## La2Pd12Si7 (space group P-3)
r2SCAN results
unscreened plasma energy of the conduction electrons: 2.50 eV
lowest bare plasma energy over all polarisations: 2.24 eV
lowest plasmon energy: 16.24 eV
quasi-static Q_LSPR (−ε1/ε2) at 633 nm: 0.18
percentage of solar radiation absorbed by an opaque slab: 42 %
light transmittance τv of a 10 nm layer: 30 %

## Zr3Te4 (space group C2/m)
r²SCAN+rVV10 results
density of states at the Fermi energy including spin-orbit interaction: 0.51 per eV per atom

## CaAgF6 (space group P-1)
r2SCAN results
elastic shear modulus: 19.6 GPa
Young's modulus of elasticity: 51.3 GPa
transverse contraction ratio: 0.30
mass density: 3.93 g cm⁻³
hydrostatic bulk modulus: 40.9 GPa
universal anisotropic index: 6.2

## Cu6WSiS8 (space group P63mc)
HSE06 results
calculated energy gap: 2.23 eV